When TiVO4 [Cmmm] (-2% uniaxial strain along [001]) is calculated with SevenNet-l3i5 (machine-learned potential), the ΔE vs. the undeformed cell is 3.062 meV per atom and the tension-positive uniaxial stress is -4.581 GPa.
We ran PBEsol on FeCo$_2$Mn [C2/m, no. 12] (with the lattice vectors of FeCo$_2$Pd) and found that its average nearest-neighbor distance is 2.495 Å and its ⟨d⟩ from the Mn site to its 14 NNs is 2.669 Å.
We ran LDA on CdHgSSe [P3m1, no. 156] (biaxially strained by -1% in the (0001) plane) and found that its atomic volume is 25.7 Å³/atom.
When SnSi4Ge5 [I-4] (+0.8% uniaxial strain along [001]) is calculated with GFN1-xTB (tight binding), the calculated minimum vertical band gap is 0.872 eV.
We ran PBEsol on CoPdSi$_2$ [P2$_1$, no. 4] (biaxially strained by -4.5% in the (001) plane) and found that its density of states N(E) averaged over approximately E$_F$ ± 0.2 eV is 0.392 states/eV per atom, its ΔE vs. the undeformed cell is 31.68 meV per atom and its mean biaxial stress (tension positive) is -7.882 GPa.
We ran MACE-MPA-0 (machine-learned potential) on cubic LaH$_3$ (under uniaxial strain of -0.5% in the [110] direction) and found that its ΔE vs. the undeformed cell is 0.098 meV per atom and its tension-positive uniaxial stress is -0.582 GPa.
When ZnAg3 [Pm-3m] is calculated with PBE, the atomic volume is 17.1 Å³/atom.
We ran r²SCAN on PbAl$_2$ZrO$_6$ [I-42m, no. 121] and found that its calculated minimum vertical band gap is 3.112 eV.
We ran LAK on B$_2$TaNbO$_8$ [I-4m2, no. 119] and found that its calculated minimum vertical band gap is 3.700 eV.
When InAu$_2$As$_2$P [P3m1, no. 156] is calculated with TPSS, the density of states N(E) averaged over approximately E$_F$ ± 0.4 eV is 0.601 states/eV per atom.
We ran PBEsol on Cu2ZnHfSe4 [I-4] (+2% uniaxial strain along [001], other dimensions held) and found that its average nearest-neighbor distance is 2.438 Å, its smallest first-neighbour distance of selenium is 2.417 Å and its first-shell Se bond distance (max.) is 2.534 Å.
We ran PBEsol on Sn$_2$SSe [R-3m, no. 166] and found that its G$_{VRH}$ is 31.02 GPa, its polycrystalline Young's modulus (Hill) is 78.94 GPa, its elastic stiffness coefficient c$_{11}$ is 97.81 GPa, its elastic stiffness coefficient c$_{12}$ is 29.77 GPa, its elastic stiffness coefficient c$_{13}$ is 46.26 GPa and its elastic stiffness coefficient c$_{33}$ is 80.08 GPa.